DFT results

rev-vdW-DF2 gives SiCl2CH2CHCH2* → CH2CHCH2* + SiCl2* on Si-terminated PtSi(011) (lattice parameters b < a < c) a C-Si bond length in the transition state (breaking bond) of 2.71 angstrom, a TS imaginary mode frequency with a frozen slab (absolute value) of 181 1/cm, a net adsorbate charge at the transition state from Bader analysis of -0.69 e and a ZPVE correction to the forward barrier height of -0.03 eV.

r2SCAN with semicore states predicts that an O atom (bonded to 2 In and 2 Ga at 2.00 to 2.21 Å) in a-InGaZnO (In:Ga:Zn = 1:4:1) (quenched structure 1, no defects) (remark: such values missed their lab check; a learned potential made the glass; the sign means little, as η is near 1) has an electric quadrupole coupling constant C_Q of the O-17 nucleus of 1.42 MHz.